* wurtzite AlN (space group P63mc), Si on Al's site next to a vacancy of Al, charge -1, spin 1/2, about C1 symmetry, nucleus: Al with 4 N at 1.89 to 1.90 Å, 4.62 Å from the atom with the most spin: PBEsol on HSE06 geometries quadrupole coupling eQVzz/h of ²⁷Al 1.72 MHz, net spin on the atom (in its Voronoi cell) 0.004 electrons